Computed values

Sn4GeSi7 (Pm), -3% biaxial strain in the (001) plane, other dimensions held by GGA-PBEsol -> strain energy 26.44 meV per atom, average of the two in-plane principal stresses (tension taken as positive) -6.015 GPa
Mg4S2SeTe (P3m1), -1.5% biaxial strain in the (0001) plane by GGA-PBE -> strain energy 3.217 meV per atom, average of the two in-plane principal stresses (tension taken as positive) -1.304 GPa
MgY2Te4 (P-6m2), +2% biaxial strain in the (0001) plane, other dimensions held by MACE-MPA-0 (machine-learned potential) -> strain energy 6.752 meV per atom, average of the two in-plane principal stresses (tension taken as positive) 1.266 GPa
β-silicon carbide, +4.5% equibiaxial strain in (001) by Tersoff (force field) -> strain energy 51.12 meV per atom, average of the two in-plane principal stresses (tension taken as positive) 16.74 GPa
InGa4AsSb4 (R3m), +1% biaxial strain in the (0001) plane by PET-OMat-S (machine-learned potential) -> strain energy 1.770 meV per atom, average of the two in-plane principal stresses (tension taken as positive) 0.924 GPa
Sn4GeSeTe4 (No. 160), (0001) plane strained biaxially by +2.4%, remaining dimensions unchanged by GGA-PBEsol -> strain energy 10.18 meV per atom, average of the two in-plane principal stresses (tension taken as positive) 2.288 GPa
GaAlO3 (R32), +1% biaxial strain in the (0001) plane by PET-OMAD-S (machine-learned potential) -> strain energy 2.728 meV per atom, average of the two in-plane principal stresses (tension taken as positive) 4.744 GPa
cesium scandium molybdate (No. 164), under uniaxial strain of -0.5% in the [1-100] direction by CHGNet 0.3.0 (machine-learned potential) -> strain energy 0.088 meV per atom, longitudinal stress in uniaxial tension (+) or compression (−) -0.228 GPa
Mg3Cd3S5Se (No. 156), [1-100]–[11-20] shear strain: +6.75% by SevenNet-l3i5 (machine-learned potential) -> strain energy 5.799 meV per atom, shear stress 1.103 GPa
Hf3ZrNb2N6 (No. 156), -1% equibiaxial strain in (0001) by PET-MAD-S 1.6 (machine-learned potential) -> strain energy 2.149 meV per atom, average of the two in-plane principal stresses (tension taken as positive) -2.935 GPa
FeNi2Ge (No. 123), +2% equibiaxial strain in (001) by SevenNet-0 (machine-learned potential) (remark: not the ground state) -> strain energy 3.491 meV per atom, average of the two in-plane principal stresses (tension taken as positive) 2.284 GPa
silica (No. 33), [100]–[010] shear strain: +1.5% by non-SCC DFTB (tight binding) -> strain energy 0.255 meV per atom, shear stress 0.398 GPa
Ti3NbCo12 (Cmmm), -2.25% biaxial strain in the (010) plane by PET-OMat-S (machine-learned potential) -> strain energy 14.58 meV per atom, average of the two in-plane principal stresses (tension taken as positive) -9.330 GPa
PtPdNi2Ge4 (No. 6), (001) plane strained biaxially by +2%, remaining dimensions unchanged by PET-OMat-S (machine-learned potential) -> strain energy 10.52 meV per atom, average of the two in-plane principal stresses (tension taken as positive) 5.228 GPa
lithium orthoantimonate (No. 139), +1.6% equibiaxial strain in (001) by GGA-PBEsol -> strain energy 4.227 meV per atom, average of the two in-plane principal stresses (tension taken as positive) 4.799 GPa
α-Si3N4 (P31c), +1.2% biaxial strain in the (0001) plane by SevenNet-0+D3(BJ) (machine-learned potential) -> strain energy 4.473 meV per atom, average of the two in-plane principal stresses (tension taken as positive) 5.582 GPa
Y2ZnO4 (R3m), -4.5% biaxial strain in the (11-20) plane by PET-OMat-S (machine-learned potential) -> strain energy 24.45 meV per atom, average of the two in-plane principal stresses (tension taken as positive) -5.537 GPa
Ti2CrCN2 (No. 164), (11-20) plane strained biaxially by -2.25%, remaining dimensions unchanged by PET-OMat-S (machine-learned potential) -> strain energy 18.73 meV per atom, average of the two in-plane principal stresses (tension taken as positive) -14.81 GPa
Hf3Al3C5 (No. 194), +2% equibiaxial strain in (0001) by CHGNet 0.3.0 (machine-learned potential) -> strain energy 10.05 meV per atom, average of the two in-plane principal stresses (tension taken as positive) 6.551 GPa
antimony trisulfide (No. 166), +1.2% equibiaxial strain in (0001) by PBE+D3(BJ) -> strain energy 2.247 meV per atom, average of the two in-plane principal stresses (tension taken as positive) 1.263 GPa
AgInAsI (No. 160), (11-20) plane strained biaxially by -4.5%, remaining dimensions unchanged by SevenNet-l3i5 (machine-learned potential) -> strain energy 34.89 meV per atom, average of the two in-plane principal stresses (tension taken as positive) -4.168 GPa
bismuth telluroiodide, two-dimensional (2D) nanosheet, isotropic in-plane strain of +1.5% by PET-OMAD-S (machine-learned potential) -> strain energy 2.248 meV per atom, average in-plane stress (tensile positive) 0.428 N/m
Zn5S4Se (R3m), -1.5% uniaxial strain along [11-20] by Stillinger-Weber (force field) -> strain energy 1.076 meV per atom, longitudinal stress in uniaxial tension (+) or compression (−) -1.139 GPa
WMo6 (No. 148), -2% equibiaxial strain in (0001) by MACE-MPA-0 (machine-learned potential) -> strain energy 17.42 meV per atom, average of the two in-plane principal stresses (tension taken as positive) -9.354 GPa